DFT (LDA) gives LuScB₂O₆ (space group R3̄, #148) a calculated direct band gap of 4.340 eV.